Within r2SCAN, melt-quenched amorphous Ge31As22Se21S26 (at.%) (remark: a learned potential made the glass) is found to have an ε_s of 11.9. Within r2SCAN with HSE06's shift, amorphous Zr87Si7Al6 oxide (remark: a learned potential made the glass) is found to have a calculated Tauc-plot optical bandgap of 5.03 eV and a n (λ = 633 nm) of 2.161.